Calculated properties

gaseous CdBr2⁻, doublet, anion of: cadmium dibromide | ωB97X-D3(BJ) | Cd Hirshfeld charge 0.08 e | Hirshfeld net atomic charge on each bromine -0.54 e | Hirshfeld spin population ρ_spin(Cd) 0.75 | Hirshfeld spin population per Br atom 0.12
gaseous CdS⁻, doublet, anion of: cadmium monosulfide | ωB97X-D3(BJ) | Cd Hirshfeld charge -0.17 e | S Hirshfeld charge -0.83 e | Hirshfeld spin population ρ_spin(Cd) 0.66 | Hirshfeld spin population ρ_spin(S) 0.34
gaseous CdMe⁻, singlet, anion of: methylcadmium | ωB97X-D3(BJ) | Cd Hirshfeld charge -0.46 e | net Hirshfeld charge on the Me ligand -0.54 e
gaseous CdI2⁺, doublet, cation of: cadmium diiodide | ωB97X-D3(BJ) | Cd Hirshfeld charge 0.60 e | least positive Hirshfeld partial charge among the iodine atoms -0.04 e | most positive Hirshfeld charge on a single I atom 0.45 e | Hirshfeld spin population ρ_spin(Cd) 0.02 | minimum Hirshfeld atomic spin population ρ_s(I) 0.01 | maximum Hirshfeld atomic spin population for I 0.97
gaseous Cd(OH)⁻, singlet, anion of: hydroxocadmium | ωB97X-D3(BJ) | Cd Hirshfeld charge -0.41 e | q_Hirshfeld(OH) -0.59 e